DFT-PBEsol predicts that Ca4P2BrI (No. 166) has an electron band mass of 0.44 mₑ.

mTASK gives BaLaPSe (No. 160) (lattice parameters set to SrLaPSe values) an electron band mass of 0.39 mₑ.

DFT-r2SCAN gives HfSiO4 (Cmmm) (+2.4% biaxial strain in the (010) plane) an electron band mass of 0.50 mₑ.

r2SCAN+D3(BJ) predicts that ScBi3Sb2Se9 (No. 156) has an electron band mass of 0.25 mₑ.

MS0 predicts that K3Na2Br5 (No. 139) has an electron band mass of 0.40 mₑ.

mTASK predicts that Sr4Ga6O12S (I-43m) has an electron band mass of 0.52 mₑ.

DFT-r2SCAN gives LaInS2 (R-3m) (remark: doubtful) an electron band mass of 1.72 mₑ.

LDA (VWN) predicts that GeAs4STe6 (P-3m1) has an electron band mass of 0.15 mₑ.